DFT results

| formula | symmetry | method | formation energy [eV/atom] |
|---|---|---|---|
| strontium palladium silicide Sr2Pd5Si3 | No. 72 | r2SCAN | -0.74 |